r2SCAN on r2SCAN+rVV10 geometries run on dried a-SiO2 with strained, exposed Si atoms and 1.4 free OH groups per nm², C atom (in C3H8N; bonded to 2 H, N and C; one of 2 alike) of reacted Hf(NEtMe)4 (split into C6H16HfN2 (on O and Si) and 2 × C3H8N (on Si)), surface coverage 0.69 nm⁻² (remark: one small patch, and a learned potential made the glass; the surface is metastable, as it has a lower form; other products may be lower) finished: Bader charge of C (ground state) = 0.43 e, Bader charge of C (with the core hole, counting its charge) = -0.73 e, adsorbate's gain of Bader electrons with the core hole (which overstates the charge transfer) = 0.09, range of the initial-state C 1s shifts over the like atoms (highest less lowest) = 0.21 eV
r2SCAN on r2SCAN+rVV10 geometries run on bare Mo(110), C atom (bonded to 3 H and N; one of 2 alike) of intact adsorbed HNMe2, coverage 0.89 per nm² finished: Bader charge of C (ground state) = 0.29 e, Bader charge of C (with the core hole, counting its charge) = -0.82 e, adsorbate's gain of Bader electrons with the core hole (which overstates the charge transfer) = 0.40
r2SCAN on r2SCAN+rVV10 geometries run on gaseous 2,2,6,6-tetramethyl-3,5-heptanedione (enol) (Hthd), C atom (bonded to 3 H and C; C-C 1.53 Å), free molecule finished: Bader charge of C (ground state) = -0.01 e, Bader charge of C (with the core hole, counting its charge) = -1.10 e
r2SCAN on r2SCAN+rVV10 geometries run on clean Ru(0001), C atom (in C9H10O3Ru; bonded to 3 C, and to Ru of the surface) of reacted tricarbonyl(2,3-dimethylbutadiene)ruthenium (split into C8H10O2Ru (on Ru) and CO (on Ru)), surface coverage 0.99 nm⁻² (remark: other products may be lower) finished: Bader charge of C (ground state) = -0.07 e, Bader charge of C (with the core hole, counting its charge) = -1.08 e, adsorbate's gain of Bader electrons with the core hole (which overstates the charge transfer) = 0.92
r2SCAN on r2SCAN+rVV10 geometries run on clean Si(100)-p(2×2) surface with asymmetric dimers, C atom (bonded to H, C and S, and to Si of the surface; one of 2 alike) of intact adsorbed thiophene, surface coverage 0.85 nm⁻² finished: Bader charge of C (ground state) = -0.66 e, Bader charge of C (with the core hole, counting its charge) = -1.26 e, adsorbate's gain of Bader electrons with the core hole (which overstates the charge transfer) = 0.46
r2SCAN on r2SCAN+rVV10 geometries run on hydroxylated α-Al2O3(0001) surface with 15.3 bridging OH groups per nm², C atom (in C2H5Zn; bonded to 2 H, C and Zn) of the adsorbed product of the step O-H* + ZnEt2 → O-ZnEt* + C2H6, surface coverage 0.73 nm⁻² (remark: the product may have lower forms) finished: Bader charge of C (ground state) = -0.25 e, Bader charge of C (with the core hole, counting its charge) = -1.10 e, adsorbate's gain of Bader electrons with the core hole (which overstates the charge transfer) = 0.16
r2SCAN on r2SCAN+rVV10 geometries run on hydroxylated (-111) surface of monoclinic HfO2 with 2.3 terminal and 2.3 bridging OH groups per nm², C atom (bonded to 2 H and 2 C; 2.0 Å above the adsorbate-free surface's top heavy atom) of intact adsorbed HexSH, surface coverage 0.76 nm⁻² finished: Bader charge of C (ground state) = 0.10 e, Bader charge of C (with the core hole, counting its charge) = -1.02 e, adsorbate's gain of Bader electrons with the core hole (which overstates the charge transfer) = 0.12
r2SCAN on r2SCAN+rVV10 geometries run on clean Cu(111), C atom (bonded to 3 H and C; one of 2 alike) of intact adsorbed iPrOH, surface coverage 1.14 nm⁻² (remark: the hole is probably overscreened in this small cell) finished: Bader charge of C (with the core hole, counting its charge) = -1.10 e, adsorbate's gain of Bader electrons with the core hole (which overstates the charge transfer) = 0.29